Compound  Space group  Theory  Rigidity modulus [GPa]  Modulus of elasticity [GPa]  measured
CdZn3Se4  P-43m  r2SCAN+rVV10  24  65  -
GdTiSbO6  P312  r2SCAN  70  184  -
tetragonal BGaTa4  P4/mcc  r2SCAN  147  361  -
monoclinic CsN2O6  C2/c  r2SCAN  5  13  -
TiNi3-type ThPd3  P63/mmc  r2SCAN  53  142  -
monoclinic AgFeMo2O8  C2/m  r2SCAN+rVV10  23  60  -
tetragonal SiTc2  I4/mmm  r2SCAN  152  389  -
RbC4O4N3H2  P-1  r2SCAN  9  23  -
U2Ru5In  Pbam  r2SCAN  83  220  -
orthorhombic AlPdZr  Amm2  PBEsol  78  200  -
3R-molybdenum disulfide  -  r2SCAN+D4  38  92  MoS2 (phase not stated): Young's modulus 270 GPa (ultrathin 2D layer)
orthorhombic Ba3In3Zn2  Cmcm  r2SCAN+rVV10  17  43  -
orthorhombic CuSi3Sr2  Fmmm  r2SCAN  54  128  -
BiSb3S6  P21/m  r2SCAN+rVV10  17  44  -
hexagonal Co7Pt  P-6m2  r2SCAN  88  234  -
hexagonal As4GaNa3Sr3  P63mc  r2SCAN  23  58  -